Calculated properties

## B2AsSb [P-4m2], +1% biaxial strain in the (001) plane
WC results
lowest optical phonon frequency at Γ (imaginary shown as negative): 153.6 cm⁻¹

## cubic barium zirconium oxide [#221], +1.6% biaxial strain parallel to (110), zero out-of-plane strain
DFT-PBE results
lowest optical phonon frequency at Γ (imaginary shown as negative): 72.23 cm⁻¹
orientationally averaged electronic relative permittivity ε_r,∞: 4.888
experimental value: unstrained BaZrO3 (Pm-3m): electronic permittivity 4

## ordered Sc0.5In0.5N [#166], +2% biaxial strain parallel to (0001), zero out-of-plane strain
DFT-PBEsol results
lowest optical phonon frequency at Γ (imaginary shown as negative): 94.67 cm⁻¹

## CaZnO2 [#156], -4.5% biaxial strain parallel to (11-20)
DFT (LDA) results
lowest optical phonon frequency at Γ (imaginary shown as negative): 108.7 cm⁻¹
orientationally averaged electronic relative permittivity ε_r,∞: 4.288
directionally averaged long-wavelength refractive index: 2.071

## Ga2TeSe [R3m], +2% biaxial strain in the (0001) plane, other dimensions held
PBE+D3(BJ) results
lowest optical phonon frequency at Γ (imaginary shown as negative): 49.33 cm⁻¹

## ZrNbN2 [#123], +3.6% biaxial strain parallel to (001), zero out-of-plane strain
DFT-PBE results
lowest optical phonon frequency at Γ (imaginary shown as negative): 120.0 cm⁻¹

## ordered Sn0.5Ge0.5 [#12], +4.5% biaxial strain parallel to (010)
GFN1-xTB (tight binding) results
lowest optical phonon frequency at Γ (imaginary shown as negative): 76.77 cm⁻¹

## ordered Sn0.5Ge0.5O2 [#113]
DFT-PBEsol results
lowest optical phonon frequency at Γ (imaginary shown as negative): 118.7 cm⁻¹